| Crystal | Space group | Case | Method | Remark | Result |
|---|---|---|---|---|---|
| MnPt2Zn8 | No. 71 | (010) slab, t_film = 7.0 Å | optB88-vdW | not the ground state | net spin moment 0.34 μB per atom |
| Mo3CoNi2Si3 | No. 44 | (100) slab, t_film = 5.5 Å | r²SCAN+rVV10 | - | work function 4.78 eV |
| CaY2Cu | No. 123 | Zn on the Cu site (Zn_Cu), 1 out of 8 | hybrid DFT (HSE06) | - | substitution energy E_sub -0.26 eV |
| Fe3Pt | No. 166 | (0001) slab, t_film = 5.2 Å | PET-OMat-S (machine-learned potential) | - | γ_surf 2.14 J m-2 |